Simulation summary

double perovskite CaSr2TeO6 | HSE | energy of formation: -2.43 eV per atom
hexagonal Ni5Ca [P6/mmm], elements: metals | r²SCAN (remark: another defect is cheaper) | energy of the cheapest swap of two unlike atoms: 3.56 eV
GeTe2 [P42/nmc], no spin | r2SCAN+D4 | density: 5.50 g/cm³ | states at Fermi level: 0.061 per eV per atom
tetragonal AcOI [P4/nmm] | r2SCAN+rVV10 | density: 7.36 g/cm³ | energy above competing phases: -191 meV/atom | cohesive energy: 5.82 eV/atom
triclinic Al2Ga4Mg3Te12 [P1] | HSE | computed band gap: 2.29 eV
monoclinic CdCu2Ge3S8 (11-1) [C2], a different cut | r²SCAN (remark: may be polar) | surface energy: 0.37 J/m²
MgIn2SiP4 [I-42m], (102) surface | r2SCAN+rVV10 | surface energy: 0.93 J/m²
monoclinic MoBiCaNaO6 (100) [P2_1] | r²SCAN (remark: perhaps lowered by a distortion) | surface energy: 0.60 J/m²